DFT results

Within r²SCAN, CuInCl4 (P2/m) is found to have a theoretical minimum vertical band gap of 0.756 eV.
A nanosheet of ordered In0.5Al0.25Ga0.25Se0.5Te0.5 was studied in SCAN, where its theoretical minimum vertical band gap equals 1.503 eV.